Simulation summary

Al₂InN₆Sc₃ in Cm, #8 | DFT (PBEsol) | enthalpy of mixing ΔH_mix from the C2/m end members ScInN₂ and ScAlN₂ 24.98 meV atom⁻¹ | hole effective mass (harmonic mean over directions) 0.569 m0
AlIn₂N₆Sc₃ in C2/m, #12 | WC (remark: doubtful: it includes the strain energy of another functional's geometry) | enthalpy of mixing ΔH_mix from the C2/m end members ScInN₂ and ScAlN₂ 11.51 meV atom⁻¹